Calculated properties

reduced-density amorphous InGaZnO4 (ρ = 5.53 g cm⁻³), O atom (bonded to 2 In and 2 Zn; 3.65 Å from the defect) at an O vacancy holding two H (charge 0; as two H on metals; the missing O was bonded to 3 In and 1 Ga; nearest metals Ga at 1.9 Å, In at 2.3 Å, In at 2.4 Å, In at 2.8 Å and In at 3.6 Å) | r2SCAN (remark: such values missed their lab check; a learned potential made the glass; includes a lasting rearrangement of the glass) | ¹⁷O NMR quadrupolar coupling parameter C_Q -1.93 MHz | EFG tensor asymmetry 0.29